First-principles data

Ag11Sb in P-3m1, (0001) surface by RPBE -> ΔE_S (RPBE) -0.39 eV